With HSE06+D3, we obtain for PbF3 [No. 163] a calculated minimum direct band gap of 4.56 eV, a calculated fundamental gap including spin–orbit effects of 4.47 eV, a mass density of 5.75 g/cm^3 and an energy relative to competing phases of 107 meV/atom.